DFT results

Crystal, System, Functional, Remark, Bader charge of Ru (ground state) [e], "Bader charge of Ru (with the core hole, counting its charge) [e]"
bare Ru(0001), "surface Ru atom (bonded to 9 Ru, and to 2 C and Ru of the adsorbate; 0.2 Å above the adsorbate-free surface's top heavy atom) beside reacted tricarbonyl(2,3-dimethylbutadiene)ruthenium (split into C8H10O2Ru (on Ru) and CO (on Ru)), coverage 0.99 per nm²", r²SCAN on r²SCAN+rVV10 geometries, other products may be lower, 0.10, -0.19